* F1 Li2 O2 Sc1 (space group P-3m1, #164): PBEsol ε(0) 19
* As2 Cu2 Ga4 S1 Se3 (space group C2, #5): HSE06 theoretical electronic band gap 1.0 eV
* Ir3 Ni1 (space group Pm-3m, #221): r2SCAN+SOC (remark: doubtful) magnetization M 0.5 μB per atom
* Cd1 Mg1 N2 Sr1 (space group I4mm, #107): LDA theoretical electronic band gap 0.0 eV
* I3 Li1 V1 (space group P6_3/mmc, #194): MACE-MPA-0 (machine-learned potential) (remark: not the ground state) E_f -0.6 eV atom⁻¹
* Cd3HgSe2Te2 (space group P3m1): HSE06 theoretical direct gap E_g,dir 0.654 eV, hole eff. mass (directional harmonic avg.) 0.192 m_0
* In1 Pt2 Y1 (space group Fm-3m, #225): SevenNet-0 (machine-learned potential) longitudinal sound speed in the polycrystalline material 3.289 km/s, aggregate shear-wave velocity V_S 0.972 km/s, Θ_D (elastic) 122.0 K
* Ba1 Ge2 O6 Sr1 (space group Fm-3m, #225): MACE-MPA-0 (machine-learned potential) atomic volume 12 Å³/atom
* Ge1 Si3 Sn6 (space group R3m, #160), +0.5% uniaxial strain along [11-20]: r2SCAN (remark: without LO-TO splitting) ω_max(Γ) 361 1/cm
* WC-type ZrTe, +2.4% biaxial strain in the (10-10) plane, other dimensions held: PET-OMat-S (machine-learned potential) lowest q = 0 optical phonon frequency ν_opt (minus sign if imaginary) 182.3 1/cm
* InGa4Sb5 (space group R3m), +2.4% biaxial strain in the (0001) plane: CHGNet 0.3.0 (machine-learned potential) lowest q = 0 optical phonon frequency ν_opt (minus sign if imaginary) 10.49 1/cm
* Ba1 F6 Sn1 (space group Fm-3m, #225), -1.6% biaxial strain in the (001) plane: HSE06 lowest q = 0 optical phonon frequency ν_opt (minus sign if imaginary) -53.52 1/cm
* ScRhNiLi (space group F-43m): HSEsol lowest q = 0 optical phonon frequency ν_opt (minus sign if imaginary) 160.7 1/cm
* MgCd4Se5 (space group I-4m2): LDA hole eff. mass (directional harmonic avg.) 0.196 m_0
* TaBS (space group R-3m), on the lattice of TaBSe: LDA (VWN) theoretical electronic band gap 0.0 eV
* Cs2 N2 Te1 (space group R-3m, #166): BEEF-vdW theoretical electronic band gap 1.2 eV